{"compound": "F-43m AlAs(110) on F-43m BeSe(100)", "method": "r2SCAN+rVV10", "ideal work of separation [J/m²]": 0.605, "minimum atom–atom distance between film and substrate [Å]": 2.22, "dipole potential step across the interface [eV]": -1.12}
{"compound": "SiO2 (001) [I-42d] covered by cubic SrF2 (111)", "method": "r2SCAN+rVV10", "minimum atom–atom distance between film and substrate [Å]": 1.62}
{"compound": "cubic MgSe (100)/cubic Li2Te (110), coincidence cell 3", "method": "r2SCAN+rVV10 with HSE06 band edges", "valence band step from the substrate to the film [eV]": 0.0374, "conduction band step from the substrate to the film [eV]": -0.345}
{"compound": "orthorhombic GeSe (100)/tetragonal TeO2 (110), coincidence cell 2", "method": "r2SCAN+rVV10 with HSE06 band edges", "valence band step from the substrate to the film [eV]": 1.23, "conduction band step from the substrate to the film [eV]": -1.56}
{"compound": "Fm-3m Al(110) on I-42d ZnCN2(110)", "method": "r2SCAN+rVV10", "minimum atom–atom distance between film and substrate [Å]": 1.96, "dipole potential step across the interface [eV]": -0.761}
{"compound": "Fm-3m NaI(100) on F-43m AlAs(100)", "method": "r2SCAN+rVV10 with HSE06 band edges", "valence band step from the substrate to the film [eV]": -0.866, "conduction band step from the substrate to the film [eV]": 1.62}
{"compound": "trigonal GeO2 (10-11) covered by fcc Cu (110)", "method": "r2SCAN+rVV10", "remark": "this method failed a lab check: work of separation", "ideal work of separation [J/m²]": 1.64}
{"compound": "Mo (110)/MoTe2 monolayer contact", "method": "r2SCAN+rVV10", "unrelaxed work of separation W_sep [J/m²]": 1.59, "interlayer spacing at the contact [Å]": 2.62, "contact work function [eV]": 4.77, "E_vac(with sheet) − E_vac(without sheet) [eV]": -0.525}
{"compound": "Im-3m W(110) on F-43m GaN(110)", "method": "r2SCAN+rVV10", "minimum atom–atom distance between film and substrate [Å]": 2.26, "dipole potential step across the interface [eV]": 0.978}
{"compound": "P63/mmc Re(10-10) on P-4m2 InGaSb2(100) [zincblende (110)]", "method": "r2SCAN+rVV10", "minimum atom–atom distance between film and substrate [Å]": 2.56, "dipole potential step across the interface [eV]": 0.448}
{"compound": "I4/mcm Ta2Si(211) on P213 FeSi(100)", "method": "r2SCAN+rVV10 with HSE06 band edges", "remark": "this method failed a lab check: a barrier's change between two metals on one substrate", "barrier height Φ_Bn [eV]": 0.781, "barrier height Φ_Bp [eV]": 0.675}
{"compound": "Rh(111) on In2O3(0001) (corundum structure)", "method": "r2SCAN+rVV10", "remark": "this method failed a lab check: a work of adhesion's change between two substrates", "ideal work of separation [J/m²]": 1.44, "work of adhesion W_ad (at most 2γ_metal) [J/m²]": 1.44, "contact angle [°]": 117}